Task: estimate the r²SCAN result for K3Ba3AsP2 (P-62m, #189).
Answer: volume per atom 33.6 Å^3/atom

Q: What does r²SCAN give for Hf4PtAg (P4/mmm, #123)?
A: The volume per atom is 19.9 Å^3/atom.

Task: estimate the GGA-PBEsol result for SrGe3 (Pm-3m).
Answer: formation enthalpy -0.22 eV per atom

Q: What does r²SCAN+rVV10 give for ScAgCdP2 (P3m1, #156)?
A: The theoretical lowest direct bandgap is 0.71 eV.

Task: estimate the linear response in r²SCAN result for Tl5Se4 (P-3m1, #164).
Answer: EPC constant λ 0.55

Task: estimate the Boltzmann equation in PET-MAD (on a structure that the potential relaxed and DFT didn't) result for PdSeS (Pca21) (temperature: 300).
Answer: Λ_50 at 300 K (phonon BTE, MLIP) 32.9 nm

Task: estimate the r²SCAN+rVV10 result for Sr2MgP2 (Cmc2_1, #36).
Answer: Fröhlich polaron coupling constant α_e of conduction-band electrons 0.96, large electron polaron binding energy 34.4 meV, dimensionless Fröhlich parameter α (holes) 1.31, binding energy of the large hole polaron 47.6 meV, mode-averaged longitudinal polar-optical phonon energy 36 meV and static dielectric constant used in the polaron calculation 13.5

Q: What does r²SCAN give for Pd9In2Sn (P4/mmm, #123)?
A: The volume per atom is 16.0 Å^3/atom.

Task: estimate the GGA-PBE result for Zr4ReGa3 (I4/mcm, #140).
Answer: formation enthalpy -0.48 eV per atom

Task: estimate the r²SCAN+rVV10 result for Tl2PbSiS4 (Cm).
Answer: magnetic moment 0.00 μB per atom

Q: What does r²SCAN give for ZrCuSiAs-type LaZnAsO?
A: The shear modulus G is 42 GPa and the tensile modulus is 106 GPa.

Q: What does r²SCAN with spin-orbit coupling give for 2H-tungsten(IV) selenide (P6_3/mmc, #194)?
A: The r²SCAN spin-splitting energy ΔE at the VBM is 0.000 meV, the valence-band-edge Rashba constant calculated with r²SCAN is 0.00 eV Å, the CBM spin splitting (r2SCAN) is 0.000 meV, the α_R (CBM, r2SCAN) is 0.00 eV Å and the valley splitting at the valence band maximum (r2SCAN) is 0.000 meV.

Q: What does r²SCAN give for NaZr2N3 (Cm, #8)?
A: The D_calc is 5.48 g/cm3 and the cohesion energy is 6.03 eV per atom.

Task: estimate the r²SCAN result for BaIn2Al2 (I4/mmm).
Answer: formation enthalpy -0.36 eV per atom

Task: estimate the r²SCAN+rVV10 result for bismuth(I) bromide (C2/m, #12).
Answer: ε(0) 20.1

Task: estimate the r²SCAN result for Ni3BeH (P4/mmm).
Answer: electron-phonon resistivity at 300 K 6.0 μΩ-cm

Q: What does r²SCAN give for La2TeF4 (R-3m, #166)?
A: The theoretical lowest direct bandgap is 2.41 eV.

Task: estimate the HSE06 result for KHClF (Ima2, #46).
Answer: theoretical lowest direct bandgap 6.54 eV

Q: What does r²SCAN give for Sr4Au3 (I-43d, #220)?
A: The formation enthalpy is -0.71 eV per atom.

Task: estimate the r²SCAN result for sodium yttrium sulfide (R-3m, #166).
Answer: ε(0) 12.2

Task: estimate the r²SCAN+rVV10 result for palladium phosphide sulfide (Pbcn, #60).
Answer: volume per atom 18.1 Å^3/atom

Task: estimate the r²SCAN result for CsZnI3 (P-1, #2).
Answer: ε(0) 6.3

Task: estimate the isotropic Eliashberg theory in PBEsol result for TiTaRu2 (Fm-3m).
Answer: T_c (isotropic Migdal–Eliashberg) 7.6 K

Task: estimate the PBEsol, Reuss's bound at 300 K result for Sm3InC (Pm-3m, #221).
Answer: bulk modulus in the Reuss approximation at 300 K calculated with the PBEsol functional 72 GPa